{"compound": "am-InGaZnO4", "system": "Ga atom (neighbours O at 1.87, 1.88, 1.90 and 1.95 Å; nearest metal In at 3.01 Å; 2.47 Å from the defect) at interstitial H (charge +1; as a hydroxyl; nearest metals Ga at 2.5 Å, In at 2.6 Å, In at 2.8 Å, Zn at 2.8 Å and Ga at 2.8 Å)", "method": "r2SCAN meta-GGA", "remark": "not checked against measurements; a learned potential made the glass; without the cell's charged background, about 0.2 eV higher per unit of positive charge; with the core hole its sign may differ", "initial-state Ga 1s binding-energy shift (relative to its element's mean in the defect-free film) [eV]": 0.65, "initial-state Ga 1s binding-energy shift (relative to the same atom without the defect) [eV]": 0.45}